DFT results

With r2SCAN meta-GGA, we obtain for Ca2Ir4GaP3 (P-4m2) an Im ε_inter at ħω = 0.5 eV of 44, an Im ε_inter at ħω = 0.75 eV of 47, an Im ε_inter at ħω = 1 eV of 38, an Im ε_inter at ħω = 1.25 eV of 34, an Im ε_inter at ħω = 1.5 eV of 25 and an Im ε_inter at ħω = 2 eV of 16.